First-principles data

Crystal & Space group & System & Theory & E$_{vac}$ − E$_{F}$ [eV] \\
\hline
tetragonal Cs$_{2}$AuH$_{2}$ & I4/mmm & (213) surface & r2SCAN+rVV10 & 1.89 \\
V9Mn8Fe2 & I4/mmm & (114) surface & DFT-r2SCAN & 4.22 \\
tetragonal IrCu$_{2}$Zn & P4/nmm & (102) surface & DFT-r2SCAN & 4.71 \\
MgHf4N5 & I4/m & (100) surface & DFT-r2SCAN & 2.39 \\